Computed values

At the r²SCAN on HSE06 geometries level, B_C in 3C-SiC (3C polytype, charge 0, spin 1/2, about C1 symmetry, nucleus: C with 4 Si at 1.88 to 1.90 Å, 3.14 Å from the atom with the most spin) (remark: in a test radical the isotropic part was over 25% off the all-electron value) shows a ¹³C Fermi contact term a of 13.1 MHz and an axial component b of the carbon-13 hyperfine tensor (A∥ = a + 2b) of 5.70 MHz.